First-principles data

gaseous iPr, name: isopropyl radical; binary-encounter-Bethe (BEB) theory on G0W0 levels//ωB97X-D3(BJ) (remark: not checked against measurements); electron-impact total ionization cross section (TICS) at 8 eV 0.0141 Å²; electron-impact total ionization cross section (TICS) at 10 eV 0.245 Å²; electron-impact total ionization cross section (TICS) at 12 eV 0.459 Å²; electron-impact total ionization cross section (TICS) at 15 eV 1.16 Å²; electron-impact total ionization cross section (TICS) at 20 eV 3.20 Å²; electron-impact total ionization cross section (TICS) at 30 eV 6.21 Å²
gaseous 4-MeOC6H4NH2, name: 4-methoxyaniline; binary-encounter-Bethe (BEB) theory on G0W0 levels//ωB97X-D3(BJ) (remark: not checked against measurements); electron-impact total ionization cross section (TICS) at 8 eV 0.117 Å²; electron-impact total ionization cross section (TICS) at 10 eV 0.709 Å²; electron-impact total ionization cross section (TICS) at 12 eV 1.64 Å²; electron-impact total ionization cross section (TICS) at 15 eV 3.70 Å²; electron-impact total ionization cross section (TICS) at 20 eV 8.00 Å²; electron-impact total ionization cross section (TICS) at 30 eV 14.6 Å²
gaseous TiCp, name: (cyclopentadienyl)titanium; binary-encounter-Bethe (BEB) theory on G0W0 levels//ωB97X-D3(BJ) (remark: not checked against measurements; a ground state's spin is unsure); electron-impact total ionization cross section (TICS) at 8 eV 1.02 Å²; electron-impact total ionization cross section (TICS) at 10 eV 2.17 Å²; electron-impact total ionization cross section (TICS) at 12 eV 3.52 Å²; electron-impact total ionization cross section (TICS) at 15 eV 5.49 Å²; electron-impact total ionization cross section (TICS) at 20 eV 8.80 Å²; electron-impact total ionization cross section (TICS) at 30 eV 13.2 Å²
gaseous Ru(allyl)2, name: bis(allyl)ruthenium; binary-encounter-Bethe (BEB) theory on Hartree-Fock orbitals with an ωB97M-V threshold (remark: not checked against measurements; a ground state's spin is unsure); electron-impact total ionization cross section (TICS) at 8 eV 0.190 Å²; electron-impact total ionization cross section (TICS) at 10 eV 0.829 Å²
gaseous Nb(NtBu), name: (tert-butylimido)niobium; binary-encounter-Bethe (BEB) theory on G0W0 levels//ωB97X-D3(BJ) (remark: not checked against measurements); electron-impact total ionization cross section (TICS) at 8 eV 0.865 Å²; electron-impact total ionization cross section (TICS) at 10 eV 2.27 Å²; electron-impact total ionization cross section (TICS) at 12 eV 3.77 Å²; electron-impact total ionization cross section (TICS) at 15 eV 6.60 Å²; electron-impact total ionization cross section (TICS) at 20 eV 11.4 Å²; electron-impact total ionization cross section (TICS) at 30 eV 17.4 Å²
gaseous Co(CO), name: carbonylcobalt; binary-encounter-Bethe (BEB) theory on G0W0 levels//ωB97X-D3(BJ) (remark: not checked against measurements; spin-contaminated); electron-impact total ionization cross section (TICS) at 8 eV 0.124 Å²; electron-impact total ionization cross section (TICS) at 10 eV 0.591 Å²; electron-impact total ionization cross section (TICS) at 12 eV 1.14 Å²; electron-impact total ionization cross section (TICS) at 15 eV 1.84 Å²; electron-impact total ionization cross section (TICS) at 20 eV 3.22 Å²; electron-impact total ionization cross section (TICS) at 30 eV 5.25 Å²
gaseous Ta(NtBu)(NEt2)2, name: (tert-butylimido)bis(diethylamido)tantalum; binary-encounter-Bethe (BEB) theory on G0W0 levels//ωB97X-D3(BJ) (remark: not checked against measurements); electron-impact total ionization cross section (TICS) at 8 eV 0.367 Å²; electron-impact total ionization cross section (TICS) at 10 eV 1.88 Å²; electron-impact total ionization cross section (TICS) at 12 eV 3.78 Å²; electron-impact total ionization cross section (TICS) at 15 eV 9.09 Å²; electron-impact total ionization cross section (TICS) at 20 eV 20.2 Å²; electron-impact total ionization cross section (TICS) at 30 eV 35.7 Å²
gaseous GeMe2(OMe), name: methoxodimethylgermanium; binary-encounter-Bethe (BEB) theory on G0W0 levels//ωB97X-D3(BJ) (remark: not checked against measurements); electron-impact total ionization cross section (TICS) at 8 eV 0.0379 Å²; electron-impact total ionization cross section (TICS) at 10 eV 0.320 Å²; electron-impact total ionization cross section (TICS) at 12 eV 0.914 Å²; electron-impact total ionization cross section (TICS) at 15 eV 2.28 Å²; electron-impact total ionization cross section (TICS) at 20 eV 5.73 Å²; electron-impact total ionization cross section (TICS) at 30 eV 10.6 Å²